| formula | space group | case | functional | remark | result |
|---|---|---|---|---|---|
| antiperovskite Mn3GaC | - | - | PBEsol | - | heat of formation -0.13 eV/atom |
| C26H22O2N6S16 | P-1, no. 2 | - | G0W0 with the Bethe-Salpeter equation (from r2SCAN) | estimated for the indirect exciton, with the direct one at 1.87 eV | computed optical bandgap at the G0W0/BSE level 1.51 eV |
| NiAlGe2 | R-3m | - | r2SCAN | - | ρ 5.39 g/cm3; energy relative to competing phases 149 meV per atom; cohesion energy 4.19 eV/atom; N(EF) 0.51 per eV per atom |
| Mg3AgSb3 | P3m1, no. 156 | - | r2SCAN+rVV10 | - | mean atomic volume 24.9 Å³ per atom |
| CaMoO3 | Cmcm, no. 63 | - | r2SCAN+U | - | computed min. direct gap 1.44 eV |
| Ta2Ni8Cu2Zn5Al3 | R-3m | - | r2SCAN | - | K0 171 GPa |
| Fe3CoRuAl5 | Pm | - | r2SCAN | - | max. atomic moment 2.63 μ_B; magnetisation μ0M 0.56 T; magnitude of the spin polarization at the Fermi level 38 %; energy of the lowest non-ferromagnetic order relative to the ferromagnetic state 17.3 meV per magnetic atom |
| Ti2GeO3 | C2/m, no. 12 | - | r2SCAN+U | - | heat of formation -2.53 eV/atom |
| NaY3Fe4Sn12 | Pm-3n, no. 223 | double counting: fixed, bands: pbesol, kelvin: 600 | PBEsol+DMFT at 600 K with a fixed double counting, paramagnetic | - | DMFT spectral gap in the paramagnetic state 0.0 eV; mass enhancement m*/m from DFT+DMFT 1.52; γ_DMFT per f.u. 33.6 mJ/(mol K²); maximum single-axis long-lived local moment of the paramagnetic phase from DMFT 0.62 μ_B; largest equal-time local moment ⟨m_z²⟩^(1/2) from dynamical mean-field theory (DMFT) 1.84 μ_B |
| Mn3Co2Si | Fd-3m, no. 227 | - | r2SCAN | - | mean atomic volume 12.3 Å³ per atom |
| BiSbPo2Te | P2_1/m, no. 11 | - | r2SCAN+rVV10 | - | heat of formation -0.15 eV/atom |
| WCu3As4 | P6_3/mmc, no. 194 | - | r2SCAN+rVV10 | - | heat of formation 0.15 eV/atom |
| Ca2RuTcO6 | P2_1/c, no. 14 | - | r2SCAN | - | G 86 GPa; elastic modulus (E) 225 GPa |
| PrEuTiO4 | P2_1/c, no. 14 | - | r2SCAN+U | 4f moments left out | max. atomic moment 6.66 μ_B; magnetisation μ0M 0.00 T; energy of the lowest non-ferromagnetic order relative to the ferromagnetic state -13 meV per magnetic atom |
| Co4Pd12S7 | I-43m, no. 217 | - | r2SCAN | - | ρ 8.34 g/cm3; energy relative to competing phases 207 meV per atom; cohesion energy 3.98 eV/atom; N(EF) 0.50 per eV per atom |
| HfMnNiZn2Ge4 | Cm | - | r2SCAN | - | ρ 7.47 g/cm3; energy relative to competing phases 67 meV per atom; cohesion energy 3.88 eV/atom; N(EF) 0.21 per eV per atom |
| Ti2Mn2GaC3 | P6_3/mmc, no. 194 | - | r2SCAN | - | G 136 GPa; elastic modulus (E) 332 GPa |
| LaGaWO6 | P6_3/m, no. 176 | - | r2SCAN | - | mean atomic volume 13.1 Å³ per atom |
| Li3BaSr2Bi3 | P6_3/mcm, no. 193 | - | r2SCAN+rVV10 | - | mean atomic volume 30.5 Å³ per atom |
| Ni5Fe6TiO16 | P2/m, no. 10 | - | r2SCAN+U | - | G 74 GPa; elastic modulus (E) 197 GPa |
| RhOF | Pmn2_1, no. 31 | - | r2SCAN | - | mean atomic volume 11.1 Å³ per atom |
| ordered Cd0.2Zn0.8O | Pca2_1, no. 29 | - | r2SCAN | - | computed min. direct gap 0.87 eV |
| Ti3W4B8 | P4_2mc, no. 105 | - | r2SCAN | - | K0 307 GPa |
| gray Se | - | - | r2SCAN+rVV10 | - | magnetic moment per atom 0.00 Bohr magnetons per atom |